First-principles data

Task: estimate the vdW-DF-cx result for Al₄Cu₄Mo₃V (space group I4mm) (remark: doubtful: it includes the strain energy of another functional's geometry).
Answer: energy of mixing from VCuAl and MoCuAl in the P4/nmm structure 2.934 meV/atom